DFT results

When cubic TiOsTe in #216 is calculated with PBEsol (remark: doubtful), the hole effective mass (harmonic mean over directions) is 0.434 m_0.